First-principles data

P2SSi2(010) surface [Cmc2_1], d_slab = 12.5 Å
functional: GGA-PBEsol
electron affinity χ: 4.38 eV

ordered In0.25Ga0.75S, ultrathin sheet
functional: GGA-PBEsol
formation energy from the elements: -0.62 eV/atom

In2NPSr4(010) surface [Amm2], d_slab = 5.9 Å
functional: GGA-PBE
work function φ: 3.01 eV

trilithium nitride (Li3N) [P6/mmm], (10-10)-oriented surface, d_slab = 12.5 Å
functional: GGA-PBEsol
IP: 2.82 eV